Simulation summary

Compound, Symmetry, Method, Result
Hf2LaF11, Ibam, r2SCAN, average on-site force constant of La 222 N/m; average on-site force constant of Hf 489 N/m; average on-site force constant of F 124 N/m
TiGdO3, Pnma, r²SCAN+U, average on-site force constant of Gd 197 N/m; average on-site force constant of Ti 293 N/m; average on-site force constant of O 166 N/m
BaDyFe4O7, P1, r²SCAN+U, average on-site force constant of Ba 82 N/m; average on-site force constant of Dy 216 N/m; average on-site force constant of Fe 198 N/m; average on-site force constant of O 166 N/m
beta-BaP2O6, -, r2SCAN, average on-site force constant of Ba 80 N/m; average on-site force constant of P 1028 N/m; average on-site force constant of O 377 N/m
Ni3Pt, I4/mmm, r2SCAN, average on-site force constant of Ni 141 N/m; average on-site force constant of Pt 214 N/m
ZnSr2SbN, P2_1/m, r²SCAN+rVV10, average on-site force constant of Sr 82 N/m; average on-site force constant of Zn 142 N/m; average on-site force constant of Sb 101 N/m; average on-site force constant of N 134 N/m
YNaSiS4, P2_1, r2SCAN, average on-site force constant of Na 18 N/m; average on-site force constant of Y 125 N/m; average on-site force constant of Si 325 N/m; average on-site force constant of S 142 N/m
diamond-cubic Ge, Fd-3m, r2SCAN, average on-site force constant of Ge 186 N/m
Ba2Ca2BiAsO, I4mm, r²SCAN+rVV10, average on-site force constant of Ba 65 N/m; average on-site force constant of Ca 86 N/m; average on-site force constant of Bi 80 N/m; average on-site force constant of As 63 N/m; average on-site force constant of O 82 N/m
MoBaO3, C222_1, r²SCAN+U, average on-site force constant of Ba 77 N/m; average on-site force constant of Mo 410 N/m; average on-site force constant of O 169 N/m
CuYBaSe3, Cmcm, r²SCAN+rVV10, average on-site force constant of Ba 65 N/m; average on-site force constant of Y 123 N/m; average on-site force constant of Cu 54 N/m; average on-site force constant of Se 102 N/m
InGeIrO6, P-31c, r2SCAN, average on-site force constant of In 187 N/m; average on-site force constant of Ge 350 N/m; average on-site force constant of Ir 722 N/m; average on-site force constant of O 239 N/m
Ba2GeSb4S10, P42/mbc, r²SCAN+rVV10, average on-site force constant of Ba 54 N/m; average on-site force constant of Ge 258 N/m; average on-site force constant of Sb 139 N/m; average on-site force constant of S 108 N/m
Sc2VO8As, I-4m2, r2SCAN, average on-site force constant of Sc 195 N/m; average on-site force constant of V 820 N/m; average on-site force constant of As 792 N/m; average on-site force constant of O 265 N/m
InCsP2O7, P2_1/c, r2SCAN, average on-site force constant of Cs 40 N/m; average on-site force constant of In 282 N/m; average on-site force constant of P 1024 N/m; average on-site force constant of O 360 N/m
L21 VFe2Si, -, r2SCAN, average on-site force constant of Fe 190 N/m; average on-site force constant of V 210 N/m; average on-site force constant of Si 185 N/m
YLa2SbO7, Imma, r2SCAN, average on-site force constant of La 184 N/m; average on-site force constant of Y 242 N/m; average on-site force constant of Sb 549 N/m; average on-site force constant of O 176 N/m
Eu2RbF8, C2/m, r2SCAN, average on-site force constant of Rb 36 N/m; average on-site force constant of Eu 251 N/m; average on-site force constant of F 81 N/m
Cu4SiP8, I4_1/a, r2SCAN, average on-site force constant of Cu 86 N/m; average on-site force constant of Si 251 N/m; average on-site force constant of P 215 N/m
MgNiSi2O6, C2/c, r²SCAN+U, average on-site force constant of Mg 159 N/m; average on-site force constant of Ni 217 N/m; average on-site force constant of Si 724 N/m; average on-site force constant of O 330 N/m
Au2S, Pn-3m, r2SCAN, average on-site force constant of Au 126 N/m; average on-site force constant of S 262 N/m
SrB2O4, P2_1/c, r2SCAN, average on-site force constant of Sr 126 N/m; average on-site force constant of B 505 N/m; average on-site force constant of O 364 N/m
Cu5Na8O10, Cm, r2SCAN, average on-site force constant of Na 62 N/m; average on-site force constant of Cu 315 N/m; average on-site force constant of O 173 N/m
NiWO4, P2/c, r²SCAN+U, average on-site force constant of Ni 179 N/m; average on-site force constant of W 722 N/m; average on-site force constant of O 265 N/m